{"compound": "Ni3Pt2Co", "space_group": "#164", "method": "HSE12s", "remark": "doubtful: the run may have ended in a false, metastable or unconverged electronic or spin state", "net magnetic moment μ [μ_B/atom]": 0.91}